We ran HSE06+rVV10 on r2SCAN+rVV10 geometries on Pt single atom + V_S(top) in free-standing 1T-PtS₂ monolayer (where it lands from above, in a periodic sheet of 47 atoms) and found that its HOMO energy referenced to vacuum at the atom-bearing face is -6.97 eV and its lowest unoccupied level relative to vacuum on the atom side is -4.27 eV.

When the reaction Si-C + H2O → Si-OH + H-C of one molecule with one Si-C bond in hydrogenated amorphous silicon carbonitride (SiCN:H) with 21% H (modelled as Si46N32C26H28) (at one 2.08 Å bond picked as typical, with the attacked Si bonded to 1 H, 1 N and 2 C, and the leaving C to 1 H and 3 Si at angles of 93°, 120° and 138° to the bond, at the transition state) is calculated with r2SCAN+rVV10 (remark: the glass is a bond-switching model), the net charge on the attacked Si by Bader partitioning is 2.78 e, the partial charge (Bader) on the leaving C is -1.87 e, the net atomic charge of the molecule's O from Bader analysis is -1.41 e and the net Bader charge on the transferring H is 0.67 e.

When a Si₂Ge-back-bonded Ge dangling bond near the interface of SiO₂ with strain-free Si₀.₅Ge₀.₅(001) (0.9 Å into the Si0.5Ge0.5 from interface 1, total charge 0, reaction: Ge• + H2O → Ge-OH + H) is calculated with RPBE + transition-state theory with a kT/h prefactor (remark: one path at one site in one model; the released atom ends up bonded, not free; the products have a lower arrangement; not checked against measurements), the log10 of the ZPE-corrected reverse rate constant in s⁻¹ at 125 °C is 9.4 and the log10 of the ZPE-corrected reverse rate constant in s⁻¹ at 400 °C is 11.1.

We ran r2SCAN+rVV10 on polar orthorhombic (Pca21) HfO₂ ((111) film at +3% biaxial strain) and found that its V/N_cation is 34.27 Å³, its average polar distortion amplitude per anion, measured from the fluorite positions is 0.248 Å and its (σ_xx + σ_yy)/2 with z along the plane normal, tensile positive is 9.5 GPa.

We ran r2SCAN-D4//ωB97X-D3(BJ) on the gas-phase EI fragmentation CuF(OH) + e⁻ → [Cu(OH)]⁺ + F + 2e⁻ (remark: not checked against measurements) and found that its 0 K thermochemical threshold energy is 13.48 eV.

We ran PBEsol (partly with r2SCAN force constants) + T-matrix on P on As's site in zinc-blende GaAs in F-43m (neutral) (remark: not checked against measurements) and found that its frequency of resonant phonon scattering is 3.2 THz.

When In-substituted wurtzite AlN (41.7% cation-site substitution) (stress-free, one quasi-random Al28In20N48 cell) is calculated with r²SCAN, the open-circuit longitudinal sound velocity along the c axis is 8.00 km s⁻¹.

When D022 Al₃V in I4/mmm (D022 structure) is calculated with r²SCAN (remark: not checked against measurements), the PDOS_Al-p(E_F)/ΣPDOS(E_F) is 7 %, the percentage Al d character of the projected density of states at the Fermi level is 4 % and the percentage V d character of the projected density of states at the Fermi level is 89 %.